DSH predicts that AlInCr2O8 (No. 164) has a calculated smallest direct gap of 2.662 eV.
HSE06 predicts that anti-K2NiF4-type Ca4As2O (+0.75% (100) biaxial strain) has a calculated smallest direct gap of 2.223 eV, an energy relative to the unstrained cell of 1.031 meV/atom and a mean in-plane stress, positive in tension of 1.042 GPa.